crystal  space group  method  result
InTa2F11  Ibam  r2SCAN  electric field gradient Vzz at In 1.79 ×10²¹ V/m²; quadrupole asymmetry parameter for indium 0.98; In quadrupolar coupling magnitude 33.3 MHz; max. NQR freq. (In) 5.10 MHz; electric field gradient Vzz at Ta 47.1 ×10²¹ V/m²; quadrupole asymmetry parameter for tantalum 0.54
KPb2F5  Cmcm  r2SCAN  average volume of potassium atoms by Bader partitioning 19.9 Å3; average volume of lead atoms by Bader partitioning 23.6 Å3; average volume of fluorine atoms by Bader partitioning 17.8 Å3
Li6Cr2O7  P-1  r²SCAN+U shifted to the HSE06 gap  refractive index n (λ → ∞) 2.03; optical permittivity ε_opt 4.13; index of refraction at 589 nm 2.13; birefringence Δn at long wavelengths 0.178; birefringence (λ = 589 nm) 0.240; Abbe number 9.8
C₆H₅O₇PSSn₂  #2  HSE06  computed electronic band gap 4.18 eV